- Ti3Se4Te2 [P-3m1], at the lattice parameters of Ti3S4Te2: PBE+D3(BJ) average nearest-neighbour interatomic distance 2.578 angstrom, mean distance between the selenium site and the 3 closest atoms 2.519 angstrom
- D0a TaNi3, [010] axis strained by -3.6%, remaining dimensions unchanged: DFT-PBE average nearest-neighbour interatomic distance 2.467 angstrom, shortest bond length from Ni to its first coordination sphere 2.464 angstrom, largest Ni–ligand distance in the first coordination shell 2.683 angstrom
- BaPbSn2F8, freestanding sheet, in-plane εxx = εyy = -1.5%: DFT-PBE average nearest-neighbour interatomic distance 2.232 angstrom, thickness between the outermost atoms 6.625 angstrom, shortest bond length from Sn to its first coordination sphere 2.045 angstrom, largest Sn–ligand distance in the first coordination shell 2.257 angstrom
- MgCdSnGeO6 [R3], [1-100] axis strained by +2%, remaining dimensions unchanged: DFT-PBEsol average nearest-neighbour interatomic distance 1.982 angstrom, shortest bond length from Cd to its first coordination sphere 2.178 angstrom, largest Cd–ligand distance in the first coordination shell 2.193 angstrom
- vanadium monosulfide [Cmcm], at the lattice parameters of VSe: DFT-PBEsol average nearest-neighbour interatomic distance 2.525 angstrom, mean distance between the sulfur site and the 6 closest atoms 2.559 angstrom
- MgO [F-43m], on the lattice of ZnO: DFT-PBEsol average nearest-neighbour interatomic distance 1.974 angstrom, mean distance between the magnesium site and the 4 closest atoms 1.974 angstrom
- Pb3ZrNb2O9 [Cmmm], at the lattice parameters of Pb3ZrTi2O9: DFT (r2SCAN) average nearest-neighbour interatomic distance 2.158 angstrom, mean distance between the niobium site and the 6 closest atoms 1.994 angstrom
- cubic STO [Pm-3m], [111] axis strained by +1.5%, remaining dimensions unchanged: DFT (LDA) average nearest-neighbour interatomic distance 2.094 angstrom, shortest bond length from Ti to its first coordination sphere 1.937 angstrom, largest Ti–ligand distance in the first coordination shell 1.937 angstrom
- Mg2NF [R3m], on the lattice of Co2NF: DFT-PBEsol average nearest-neighbour interatomic distance 1.876 angstrom, first-shell ⟨d⟩ at the Mg site 1.849 angstrom
- Ba2TiSnO6 [P4/mmm], at the lattice parameters of Pb2TiSnO6: DFT-PBEsol average nearest-neighbour interatomic distance 2.150 angstrom, first-shell ⟨d⟩ at the Ba site 2.835 angstrom
- GaSbSe3, sheet, on the lattice of InSbSe3: DFT-PBEsol average nearest-neighbour interatomic distance 2.652 angstrom, thickness between the outermost atoms 6.359 angstrom, mean distance between the gallium site and the 6 closest atoms 2.717 angstrom
- Bi2Sb2S3Te3 [Cm], [010] axis strained by +1.5%, remaining dimensions unchanged: PBE+D3(BJ) average nearest-neighbour interatomic distance 2.828 angstrom, shortest bond length from Bi to its first coordination sphere 2.753 angstrom, largest Bi–ligand distance in the first coordination shell 3.216 angstrom
- Ru2PAs [Pmc21], +6.75% shear strain between [010] and [001]: DFT-PBE average nearest-neighbour interatomic distance 2.336 angstrom, shortest bond length from Ru to its first coordination sphere 2.247 angstrom, largest Ru–ligand distance in the first coordination shell 2.692 angstrom
- In2Ag3Sn2 [C2/m], +2.25% shear deformation between [100] and [010]: DFT-PBE average nearest-neighbour interatomic distance 2.943 angstrom, shortest bond length from Ag to its first coordination sphere 2.925 angstrom, largest Ag–ligand distance in the first coordination shell 2.999 angstrom
- TaRu2Al [P4/mmm], +5.4% shear deformation between [100] and [001]: DFT-PBE average nearest-neighbour interatomic distance 2.622 angstrom, shortest bond length from Ta to its first coordination sphere 2.652 angstrom, largest Ta–ligand distance in the first coordination shell 2.742 angstrom
- RuOCl2, freestanding sheet, in-plane εxx = εyy = +2%: DFT-PBE average nearest-neighbour interatomic distance 2.143 angstrom, thickness between the outermost atoms 3.171 angstrom, shortest bond length from Cl to its first coordination sphere 2.413 angstrom, largest Cl–ligand distance in the first coordination shell 2.413 angstrom
- SnSi7C8 [R3m], +1% biaxial strain in the (0001) plane, other dimensions held: DFT-PBE average nearest-neighbour interatomic distance 1.909 angstrom, shortest bond length from Si to its first coordination sphere 1.860 angstrom, largest Si–ligand distance in the first coordination shell 1.944 angstrom
- Hf3CN2 [Immm], at the lattice parameters of Ti3CN2: DFT-PBEsol average nearest-neighbour interatomic distance 2.115 angstrom, mean distance between the hafnium site and the 6 closest atoms 2.117 angstrom
- CdSiSeTe2, sheet, +1% uniaxial strain in its plane, at right angles to a shortest lattice vector: DFT-PBE average nearest-neighbour interatomic distance 2.776 angstrom, thickness between the outermost atoms 6.860 angstrom, shortest bond length from Cd to its first coordination sphere 2.915 angstrom, largest Cd–ligand distance in the first coordination shell 2.928 angstrom, transverse in-plane strain ε_trans -0.774 %
- CuSbTe2O8 [Pm], at the lattice parameters of CuSbSe2O8: DFT-PBEsol average nearest-neighbour interatomic distance 1.870 angstrom
- Ba7CaZr8O24 [Pm-3m], at the lattice parameters of Sr7CaZr8O24: DFT-PBE average nearest-neighbour interatomic distance 2.254 angstrom, mean distance between the barium site and the 12 closest atoms 2.955 angstrom
- Sn3SSe2 [Immm], on the lattice of Pb3SSe2: DFT-PBEsol average nearest-neighbour interatomic distance 2.986 angstrom, mean distance between the tin site and the 6 closest atoms 3.015 angstrom
- ZrSnSe4, sheet, on the lattice of ZrSnS4: DFT-PBEsol average nearest-neighbour interatomic distance 2.667 angstrom, thickness between the outermost atoms 3.310 angstrom, mean distance between the selenium site and the 3 closest atoms 2.680 angstrom
- GaBP2 [P3m1], +1% biaxial strain parallel to (0001), zero out-of-plane strain: DFT-PBEsol average nearest-neighbour interatomic distance 2.087 angstrom, shortest bond length from B to its first coordination sphere 1.981 angstrom, largest B–ligand distance in the first coordination shell 2.125 angstrom
- InSbSeTe2 [P2_1/m], at the lattice parameters of BiSbSeTe2: PBE+D3(BJ) average nearest-neighbour interatomic distance 2.873 angstrom, mean distance between the indium site and the 6 closest atoms 2.922 angstrom
- PdAuSn8 [C222], +3% biaxial strain in the (100) plane, other dimensions held: DFT (r2SCAN) average nearest-neighbour interatomic distance 2.853 angstrom, shortest bond length from Pd to its first coordination sphere 2.824 angstrom, largest Pd–ligand distance in the first coordination shell 2.872 angstrom
- CoCuSn2 [P-3m1], -1.5% biaxial strain in the (11-20) plane, other dimensions held: DFT (r2SCAN) average nearest-neighbour interatomic distance 2.532 angstrom, shortest bond length from Co to its first coordination sphere 2.505 angstrom, largest Co–ligand distance in the first coordination shell 2.563 angstrom
- titanium arsenide [P6_3/mmc], +4.5% shear deformation between [1-100] and [11-20]: DFT-PBEsol average nearest-neighbour interatomic distance 2.523 angstrom, shortest bond length from As to its first coordination sphere 2.496 angstrom, largest As–ligand distance in the first coordination shell 2.631 angstrom
- Ag2CoSb [Fm-3m], at the lattice parameters of Ag2CoAl: DFT-PBE average nearest-neighbour interatomic distance 2.701 angstrom, mean distance between the antimony site and the 8 closest atoms 2.701 angstrom
- R-niobium(V) oxide [C2/m], [100] axis strained by +2%, remaining dimensions unchanged: DFT-PBEsol average nearest-neighbour interatomic distance 1.868 angstrom, shortest bond length from Nb to its first coordination sphere 1.792 angstrom, largest Nb–ligand distance in the first coordination shell 2.230 angstrom
- GeIn3SbSe7 [P3m1], at the lattice parameters of GeBi3SbSe7: rVV10 average nearest-neighbour interatomic distance 2.830 angstrom, mean distance between the indium site and the 6 closest atoms 2.907 angstrom
- HfW2O6 [C2], at the lattice parameters of HfTi2O6: DFT-PBEsol average nearest-neighbour interatomic distance 1.871 angstrom, mean distance between the tungsten site and the 4 closest atoms 1.868 angstrom